PBEsol run on Ru4Co, (0001) film, about 11 Å thick ({111} on the underlying cubic axes), with Fe for the outermost Ru (remark: doubtful) finished: distance from a replaced site to the nearest atom of the rest of the film = 2.563 Å
PBEsol run on MgY2Se3, (001) film, about 9 Å thick (on the ordered crystal's own axes), with Dy for the outermost Y (remark: doubtful) finished: distance from a replaced site to the nearest atom of the rest of the film = 2.773 Å
PBEsol run on CsF2, (001) film, about 11 Å thick, with Br for the outermost F (remark: doubtful) finished: distance from a replaced site to the nearest atom of the rest of the film = 2.063 Å
PBEsol run on ScPd7Ge2, (100) film, about 8 Å thick (on the ordered crystal's own axes), with Cu for the outermost Pd (remark: doubtful: the cells may differ in a second way, such as a distortion that only some of them made, so their differences needn't come from the stated change) finished: distance from a replaced site to the nearest atom of the rest of the film = 2.456 Å